Simulation summary

## interstitial H near the interface of GeO2 on Ge(001), 0.3 Å into the amorphous GeO2 from interface 1, bonded to 1 O at charge +1, bonded to 1 Ge at charge -1
HSE06 results
remark: one site in one model; one charge is only metastable; includes a wider rearrangement of the stack; the H stays a proton, with its electrons on the stack's own atoms; not converged with the cell's size; this method missed its lab check; includes rebonding
vertical level above valence band of Ge (charge 0 to +1): -0.04 eV
relaxation energy after the vertical transition (charge 0 to +1): 1.24 eV
mass-weighted displacement ΔQ between the charge states (+1/0): 28.5 amu^½ Å